| crystal | symmetry | theory | hyperbolic bandwidth [eV] | avg. Im ε_inter for λ from 800 to 2500 nm |
|---|---|---|---|---|
| Mg3RhGa | Pmmn | r2SCAN | 0.00 | 24 |
| CuTaNbS4 | P3m1 | r²SCAN+rVV10 | 0.26 | 2.5 |
| Sr3AgGa | Cmcm | r²SCAN+rVV10 | 0.00 | 27 |
| Ca2Ni3 | Cmce | r2SCAN | 0.00 | 31 |
| MnNi3 | Cmmm | r2SCAN | 0.00 | 27 |
| SrYPt10 | Pmmm | r2SCAN | 0.00 | 49 |
| Sc5Ir4Pd | P4/mmm | r2SCAN | 0.00 | 51 |
| LaAg3Al2 | P6/mmm | r2SCAN | 0.00 | 31 |
| Ba2Mg6Ag3 | P-62m | r2SCAN | 0.00 | 41 |
| Hf3Rh2Cu | P4/mmm | r2SCAN | 0.00 | 43 |
| Ta5W4Au | P4/mmm | r2SCAN | 0.00 | 50 |
| In2CrCl4 | I4/mmm | r²SCAN+U+rVV10 | 0.26 | 1.4 |
| Cu3AgIn | C2/m | r2SCAN | 0.00 | 56 |
| CsCePdS3 | P21/m | r²SCAN+rVV10 | 0.22 | 4.0 |
| Sc4ZrN4 | I4/m | r2SCAN | 0.00 | 17 |
| Sc6RhSe2 | P-62m | r2SCAN | 0.00 | 35 |
| CaNi3B2 | P6/mmm | r2SCAN | 0.00 | 32 |
| SrAu4Ga | Cmcm | r2SCAN | 0.00 | 50 |
| TiV5Ir2 | P-4m2 | r2SCAN | 0.00 | 62 |
| La2Ag3ZnIn4 | P-4m2 | r2SCAN | 0.00 | 29 |
| Ag3Zn7 | C2/m | r2SCAN | 0.00 | 25 |
| CaCo2Ga | R-3m | r2SCAN | 0.69 | 12 |
| ScZnGa6 | Cmmm | r2SCAN | 0.00 | 85 |
| NiGa3 | Cmcm | r2SCAN | 0.00 | 47 |
| PdPtCuSn | I-4m2 | r2SCAN | 0.00 | 19 |
| ordered Ba0.5Sr0.5In3 | Pmm2 | r2SCAN | 0.16 | 36 |
| Ca8PtZn2 | C2/m | r2SCAN | 0.00 | 29 |
| CaCuIn2 | Cmcm | r2SCAN | 0.00 | 33 |
| Zr7Pt3 | P63mc | r2SCAN | 0.00 | 52 |
| Ti3CO2 | Fddd | r2SCAN | 0.00 | 46 |
| NbV5Mo6 | Immm | r2SCAN | 0.00 | 37 |
| Rh5CuIn6 | P2/m | r2SCAN | 0.00 | 26 |